DFT results

crystal, symmetry, case, method, remark, result
KFeO3, Pm-3m, -, LAK, -, N(E) within ~0.4 eV of EF 0.381 states/eV per atom; spin polarization P close to the Fermi level -56.04 %; largest local spin magnetic moment μ_spin 3.190 μ_B
CoAlGe, Pnma, -, r²SCAN, -, N(E) within ~0.4 eV of EF 0.494 states/eV per atom
MoAsP, Pca21, 2 + 2 superlattice, r²SCAN, -, N(E) within ~0.4 eV of EF 0.223 states/eV per atom
Hf2Zr2MnFe3, P4mm, periodic 2/2 multilayer, PBEsol, "doubtful: the average over energy may be far from the value at the Fermi level itself, and can even change the other way", N(E) within ~0.4 eV of EF 0.719 states/eV per atom
AgAuC2O6, R-3, 1 + 1 superlattice, r²SCAN, "doubtful: the average over energy may be far from the value at the Fermi level itself, and can even change the other way", N(E) within ~0.4 eV of EF 0.493 states/eV per atom
MoCo2Ga, I4/mmm, -, PBEsol, -, N(E) within ~0.4 eV of EF 0.974 states/eV per atom; spin polarization P close to the Fermi level 6.44 %; largest local spin magnetic moment μ_spin 0.163 μ_B
1T-LiTiS2, -, -, mBEEF, -, N(E) within ~0.4 eV of EF 0.504 states/eV per atom
Cu6InSn, P4/mmm, periodic 1/1 multilayer, vdW-DF3-opt1, -, N(E) within ~0.4 eV of EF 0.279 states/eV per atom
Nb3Ti2Mo2, R-3m, -, r2SCAN+D3(BJ), -, N(E) within ~0.4 eV of EF 1.106 states/eV per atom
Ti6AgAu, Pm-3, periodic 1/1 multilayer, rSCAN, -, N(E) within ~0.4 eV of EF 1.093 states/eV per atom
La2Rh2Pd2BiSbAs2, P4mm, periodic 1/1 multilayer, PBEsol, -, N(E) within ~0.4 eV of EF 0.444 states/eV per atom
YSiGe, P6/mmm, 1 + 1 superlattice, mBEEF, -, N(E) within ~0.4 eV of EF 0.451 states/eV per atom
TaV5, P-3m1, -, AM05, -, N(E) within ~0.4 eV of EF 1.580 states/eV per atom
NbVRu3Ge2, R3m, 2 + 2 superlattice, PBEsol, -, N(E) within ~0.4 eV of EF 0.268 states/eV per atom
Ti4GeBCP, P-6m2, periodic 2/2 multilayer, v2-sregTM, -, N(E) within ~0.4 eV of EF 0.443 states/eV per atom
CaLaTeSe, P4mm, 2 + 2 superlattice, PBEsol, -, N(E) within ~0.4 eV of EF 0.400 states/eV per atom
Ir3Co, I4/mmm, -, vdW-DF-cx, -, N(E) within ~0.4 eV of EF 1.216 states/eV per atom; spin polarization P close to the Fermi level -0.89 %; largest local spin magnetic moment μ_spin 0.713 μ_B
TaNbV2Cr2, P-4m2, periodic 2/2 multilayer, PBEsol, -, N(E) within ~0.4 eV of EF 0.635 states/eV per atom
TaTiIr2Rh2Zn2, P-4m2, periodic 2/2 multilayer, LDA, "doubtful: the average over energy may be far from the value at the Fermi level itself, and can even change the other way", N(E) within ~0.4 eV of EF 0.330 states/eV per atom
Sr2AgPdAu8, P-6m2, periodic 1/1 multilayer, MS-B86bl, doubtful, N(E) within ~0.4 eV of EF 0.300 states/eV per atom
KDyO2, R-3m, -, MS-B86bl, doubtful, N(E) within ~0.4 eV of EF 0.690 states/eV per atom
PtGaSi, P4/nmm, -, r2SCAN-L, -, N(E) within ~0.4 eV of EF 0.330 states/eV per atom
LuSe, P6_3/mmc, -, PBEsol, -, N(E) within ~0.4 eV of EF 0.340 states/eV per atom
La2NiPtCu4, Pm, periodic 1/1 multilayer, OFR2, -, N(E) within ~0.4 eV of EF 0.524 states/eV per atom
ZrPdPtSiGe, C222, periodic 1/1 multilayer, BEEF-vdW, -, N(E) within ~0.4 eV of EF 0.569 states/eV per atom
Ca4Zn2Al, R-3m, -, HSE06, -, N(E) within ~0.4 eV of EF 0.564 states/eV per atom
YLuTa2N4, P-6m2, periodic 2/2 multilayer, PBEsol, -, N(E) within ~0.4 eV of EF 0.046 states/eV per atom
NbCu2, Fd-3m, -, TM, "doubtful: a missing or small moment may come from starting with too little spin, or none", N(E) within ~0.4 eV of EF 1.341 states/eV per atom; largest local spin magnetic moment μ_spin 0.000 μ_B
Zr2WSi2, P4/mbm, -, MGGAC, -, N(E) within ~0.4 eV of EF 0.332 states/eV per atom
MnFeNi4GaSi, P4/mmm, periodic 1/1 multilayer, PBEsol, -, N(E) within ~0.4 eV of EF 0.762 states/eV per atom; spin polarization P close to the Fermi level -38.12 %; largest local spin magnetic moment μ_spin 3.209 μ_B
HfPdNiGa, F-43m, -, HSE06, -, N(E) within ~0.4 eV of EF 0.441 states/eV per atom
RhCu4, I4/m, -, LDA, "doubtful: the average over energy may be far from the value at the Fermi level itself, and can even change the other way", N(E) within ~0.4 eV of EF 0.653 states/eV per atom